formula; case; functional; min. d(N–Pt), adsorbate N to surface Pt [angstrom]
NH3/(2×2)-O/Pt(111) with a quarter monolayer of fcc-site O; 0.94 intact molecules per nm²; RPBE; 2.19